{"formula": "Y₄SbS₂", "sg": "No. 63", "case": "121Sb Mössbauer spectroscopy", "xc": "r2SCAN", "Sb Mössbauer shift δ (w.r.t. InSb) [mm/s]": 1.63, "eQV_zz(Sb) [mm/s]": 6.18, "antimony electric field gradient (Vzz) [×10²¹ V/m²]": -14.1, "Sb-site field-gradient asymmetry parameter": 0.78}
{"formula": "Ca10Bi3Sb3", "sg": "P-62m", "case": "121Sb Mössbauer spectrum", "xc": "r2SCAN+rVV10", "Sb Mössbauer shift δ (w.r.t. InSb) [mm/s]": 1.36, "eQV_zz(Sb) [mm/s]": 1.88, "antimony electric field gradient (Vzz) [×10²¹ V/m²]": 4.29, "Sb-site field-gradient asymmetry parameter": 0.99}
{"formula": "AcPdSb", "sg": "No. 194", "case": "121Sb Mössbauer spectroscopy", "xc": "r2SCAN+rVV10", "Sb Mössbauer shift δ (w.r.t. InSb) [mm/s]": 1.95, "eQV_zz(Sb) [mm/s]": 4.38, "antimony electric field gradient (Vzz) [×10²¹ V/m²]": -10.0, "Sb-site field-gradient asymmetry parameter": 0.00}
{"formula": "C₁₂H₁₂Br₃N₂Sb", "sg": "No. 2", "case": "121Sb Mössbauer spectroscopy", "xc": "r2SCAN+rVV10", "Sb Mössbauer shift δ (w.r.t. InSb) [mm/s]": -8.90, "eQV_zz(Sb) [mm/s]": -5.27, "antimony electric field gradient (Vzz) [×10²¹ V/m²]": 12.0, "Sb-site field-gradient asymmetry parameter": 0.93}